Computed values

MACE-MPA-0 (machine-learned potential) run on Co4NiAu (P4/mmm) finished: C44 = 102.0 GPa, VRH Poisson's ratio = 0.311, polycrystalline longitudinal elastic wave velocity vl = 5.104 km/s, S-wave velocity of the polycrystalline material = 2.674 km/s, Debye temperature ΘD from the average sound velocity = 385.6 K